| Crystal | Space group | Case | Functional | Remark | Result |
|---|---|---|---|---|---|
| amorphous HfO2 with 6.7 OH per nm² | - | reaction Hf(NEtMe)4 → HfC12H32N4(H)* (in which the surface's O-H bond parts, with what it took from the surface in brackets; Hf(NEtMe)4 = tetrakis(ethylmethylamido)hafnium) at a full inhibitor layer of aniline (bound by aniline + OH* → C6H6N* + H2O; 4.2 per nm²), less one molecule per cell,, 1.19 nm² cell, gas at 10 Pa | transition-state theory on ωB97M-V//r2SCAN+rVV10 | not checked against measurements; crowded by its periodic images; one patch of a glass that a learned potential made; with estimated vibrations | Arrhenius activation energy of the reaction from the adsorbed state (250 °C) 0.18 eV; log10 of the rate constant of the reaction from the adsorbed state in s⁻¹ (250 °C) 9.3; log10 of the forward rate per site in s⁻¹, ignoring the reverse reaction (250 °C) 3.1 |
| *CH3C(CH2)N + *O → *CH3C(CH)N + *OH on W(110) | - | - | rev-vdW-DF2 | - | C-H distance in the transition state (breaking bond) 1.51 Å; H-O distance in the transition state (forming bond) 1.20 Å; magnitude of the transition state's imaginary frequency (rigid slab) 1290 cm-1; net Bader charge on the adsorbate in the transition state -2.15 e; zero-point correction to the forward barrier -0.10 eV |
| gas-phase ion-pair formation e⁻ + MoMe(CO)2 → Mo(CO)2⁺ + CH3⁻ + e⁻ | - | - | PBE0-D3(BJ)//ωB97X-D3(BJ) | not checked against measurements | thermochemical threshold energy at 0 K 9.67 eV |
| the gas-phase ion-pair formation e⁻ + CBr → C⁺ + Br⁻ + e⁻ | - | - | B2GP-PLYP-D3(BJ)//ωB97X-D3(BJ) | not checked against measurements | thermochemical threshold energy at 0 K 11.37 eV |
| α-quartz SiO2(0001) with 9.7 F per nm² | - | recoil ejection of SiF2 from the surface, kick along the outward normal to the group SiF2 as a whole, which has 2 Si-O bonds to the surface and whose Si lies 1.29 Å below the highest atom, 1.44 nm² cell at 0 K | PBEsol on r2SCAN geometries | not checked against measurements | frozen-atom removal energy (to take neutral SiF2 far away with every atom frozen) 10.45 eV |
| HI adsorbed on Mo(110) precovered with 8.9 Cl per nm² | - | 1.12 nm² cell | r2SCAN+rVV10//rev-vdW-DF2 | the same calculation in rev-vdW-DF2 missed its lab check on clean surfaces; an adsorbed state may be short-lived; it binds differently on the clean surface | change in adsorption energy from the clean surface (positive if weaker) 0.77 eV |
| structural model 2 of SiO2 on (001)-oriented Si | - | Si atom (bonded to 1 O at 1.61 Å, 1 Cl at 2.26 Å and 2 Si at 2.39 to 2.40 Å; bonded to the added Cl; 1.5 Å into the Si from the interface) at a regular Si-Si bond with added Cl (charge +1; 1.5 Å into the Si from the interface) in a stack | PBEsol ΔSCF on HSE06 geometries | atoms' shifts narrowly missed their lab check; one small model of the interface; the named bond stays whole, and another breaks; the frozen core made Si's shifts 12% too large in test molecules | core-level Si 2p binding-energy shift (relative to the same atom without the defect) 0.63 eV; initial-state part of the Si 2p shift (relative to the same atom without the defect) 0.89 eV; final-state (screening) part of the Si 2p shift (relative to the same atom without the defect) -0.26 eV |
| amorphous Ga2O3 (a-Ga2O3) | - | Ga atom (bonded to 4 O; to 5 O without the defect; 2.23 Å from the defect) at interstitial H (charge +1; as a hydroxyl; nearest metals Ga at 2.2 Å, Ga at 2.3 Å, Ga at 2.6 Å, Ga at 2.9 Å and Ga at 2.9 Å) | r²SCAN | such values missed their lab check; a learned potential made the glass; includes a lasting rearrangement of the glass | quadrupole coupling C_Q of ⁷¹Ga -20.0 MHz; field-gradient asymmetry η 0.88 |
| diamond cubic Si | Fd-3m | In on Si's site, charge 0, spin 1/2, about Cs symmetry, nucleus: Si with 4 Si at 2.34 to 2.36 Å, 6.16 Å from the atom with the most spin | DD-PBE0 on HSE06 geometries | the cell is far too small for this state | net spin on the atom (in its Voronoi cell) 0.017 electrons |
| Au | Fm-3m | Mn on Au's site at the intrinsic stacking fault on (111) | r²SCAN | - | Bader charge of Mn (on the site nearest the fault plane) 1.11 e; distance from Mn to its nearest atom (on the site nearest the fault plane) 2.881 Å; Bader charge of Mn (far from the fault) 1.11 e; distance from Mn to its nearest atom (far from the fault) 2.882 Å; relaxation volume (far from the fault) -1.8 Å³ |
| rhombohedral moly disulfide | - | substitutional La on the Mo site (La(Mo)) | HSE | - | distance from the La atom to its nearest neighbour, S (charge -3) 2.69 Å; displacement of the La atom from the lattice site (charge -3) 0.05 Å |
| interstitial O2 molecule in amorphous In-Ga-Zn oxide (In:Ga:Zn = 3:1:2) | - | average over void-adjacent sites, EF = EC, referenced to gas-phase O2 | DD-PBE0 | a learned potential made the glass; not checked against measurements, and a related check on crystals missed; without dispersion | formation energy (charge 0) 1.29 eV; formation energy (charge -1) 0.32 eV; formation energy (charge -2) -0.32 eV |